| crystal | symmetry | method | remark | result |
|---|---|---|---|---|
| Cl6LaLi2Rb | R-3, No. 148 | GGA-PBEsol | doubtful | harmonic mean of the directional hole effective masses 1.629 mₑ |
| AlHg2LiSe4 | I-4, No. 82 | WC | - | harmonic mean of the directional hole effective masses 0.323 mₑ; Voigt–Reuss–Hill shear modulus 13.59 GPa; VRH Young's modulus 37.12 GPa; C11 57.77 GPa; C12 42.20 GPa |
| CdGeNa2S4 | Pmn21, No. 31 | LAK | doubtful | harmonic mean of the directional hole effective masses 1.634 mₑ |
| Cl4CsIn2Tl | P2/m, No. 10 | LDA (VWN) | doubtful | harmonic mean of the directional hole effective masses 1.176 mₑ |